According to PBEsol0, tetragonal PbWS$_{4}$ (No. 88) has a computed bandgap energy of 1.95 eV. According to revPBE, CaMg4Y (P-6m2) has a computed bandgap energy of 0.00 eV. According to HSE06@PBE, monoclinic Ga$_{2}$Al$_{2}$P$_{3}$As (No. 8) has a computed bandgap energy of 2.09 eV. According to HSE06, the (0001) face of hexagonal MoSn$_{2}$ (No. 180) (12.3-Å-thick slab) has a computed bandgap energy of 0.00 eV. At the PBEsol level, cubic SnOS (No. 198) shows a computed bandgap energy of 0.20 eV. At the HSE06 level, the (1 0 0) face of rutile (titania) (13.9-Å-thick slab) shows a computed bandgap energy of 3.67 eV. Experimentally, bulk TiO2 (rutile, P42/mnm) has a band gap of 3.1 eV. At the PBE level, the (11-20) surface of Si2GeSn (R3m) (6.1 Å film, hydrogen-capped) shows a computed bandgap energy of 1.41 eV. At the HSE06@PBE level, the (11$\bar{2}$0) face of trigonal CdZnS$_{2}$ (No. 156) (7.9-Å-thick slab) shows a computed bandgap energy of 3.14 eV.